First-principles data

Calculations on the point defect Cr_{Fe} (next to 4 Al, 6 Fe and 4 Si) in Fe3AlSi2 (P4/mmm) (1 out of 12) with vdW-DF-cx yield a density of states within about 0.4 eV of the Fermi energy of 0.562 states/eV per atom, a spin polarisation in the vicinity of the Fermi level of -8.63 %, a cell spin magnetic moment of 2.804 Bohr magnetons and a maximum atom-resolved spin moment of 1.764 Bohr magnetons.